Computed values

AlB2-type zirconium boride
functional: vdW-DF-cx
resistivity times mean free path, ρλ (along c): 24.90 10⁻¹⁶ Ω m²

D022 tantalum trialuminide
functional: r2SCAN meta-GGA
resistivity times mean free path, ρλ (along c): 46.28 10⁻¹⁶ Ω m²

RuMoN (space group I-4m2)
functional: DFT (PBEsol)
resistivity times mean free path, ρλ (along c): 9.776 10⁻¹⁶ Ω m²

VTaNbC3 (space group I4mm), constrained to the TiTaNbC3 lattice
functional: DFT (PBEsol)
resistivity times mean free path, ρλ (along c): 21.82 10⁻¹⁶ Ω m²

RhRu5 (space group P-6m2)
functional: r2SCAN meta-GGA
resistivity times mean free path, ρλ (along c): 5.408 10⁻¹⁶ Ω m²

rocksalt hafnium(IV) carbide, uniaxial strain ∥ [001]: -1.5%
functional: DFT (PBEsol)
resistivity times mean free path, ρλ (along c): 28.70 10⁻¹⁶ Ω m²
energy relative to the unstrained cell: 4.484 meV/atom
uniaxial stress, positive in tension: -8.105 GPa

CaCu5-type YCu5
functional: DFT (PBEsol)
resistivity times mean free path, ρλ (along c): 6.328 10⁻¹⁶ Ω m²

Au5Pd (space group R32)
functional: DFT (PBEsol)
resistivity times mean free path, ρλ (along c): 10.35 10⁻¹⁶ Ω m²

anti-CdI2-type ditantalum carbide, -3.6% equibiaxial strain in (0001), other strain components zero
functional: DFT (PBEsol)
resistivity times mean free path, ρλ (along c): 21.79 10⁻¹⁶ Ω m²
energy relative to the unstrained cell: 80.30 meV/atom
mean in-plane stress, positive in tension: -28.37 GPa

SrAl2Ga2 (space group P-3m1)
functional: r2SCAN meta-GGA
resistivity times mean free path, ρλ (along c): 21.99 10⁻¹⁶ Ω m²

LaRu2Si2 (space group I4/mmm), on the lattice of LaNi2Si2
functional: DFT (PBEsol)
resistivity times mean free path, ρλ (along c): 7.451 10⁻¹⁶ Ω m²

rutile osmium(IV) oxide, under an applied pressure of 5 GPa
functional: DFT (PBEsol)
resistivity times mean free path, ρλ (along c): 15.90 10⁻¹⁶ Ω m²